Simulation summary

- wurtzite GaN [P63mc], Be on Ga's site next to Zn on Ga's site, net spin 0 μB at charge 0 and 1 μB at charge -1: DD-r²SCAN (remark: one charge is never the lowest (negative U); one vibration describes it poorly; such values missed their lab check) ħΩ (charge 0, 0/-1 configuration coordinate) 52 meV, dimensionless Huang–Rhys coupling constant S for the defect relaxing in charge state -1 from its charge 0 geometry 66, ħΩ (charge -1, 0/-1 configuration coordinate) 54 meV